Calculated properties

With MACE-MPA-0 (machine-learned potential), we obtain for PdPt3Ge2Si2 (space group Pm, #6) a formation energy of -0.6 eV per atom.
Calculations on AlCu (space group Pm-3m, #221) with PBEsol yield a formation energy of -0.2 eV per atom. Experiment gives AlCu (C2/m) a formation enthalpy of -9.5 kcal/mol (298 K).
With MACE-MPA-0 (machine-learned potential), we obtain for BiTaC2 (space group P3m1, #156) (remark: doubtful: it includes the strain energy of another functional's geometry) a formation energy of 0.7 eV per atom.
With SCAN, we obtain for Y2Sc5GaN8 (space group C222, #21) a formation energy of -1.8 eV per atom.
Calculations on Ba2PbSnO6 (space group P4/mmm, #123) with PBEsol yield a formation energy of -2.0 eV per atom.
Calculations on TiMoN2 (space group P-3m1, #164) with PBEsol yield a formation energy of -1.2 eV per atom.
Calculations on InAl2GaO6 (space group R3, #146) with MACE-MPA-0 (machine-learned potential) yield a formation energy of -2.5 eV per atom.
Calculations on LiBiTe2 (space group R3m, #160) with PET-MAD-S 1.6 (machine-learned potential) yield a formation energy of -0.5 eV per atom.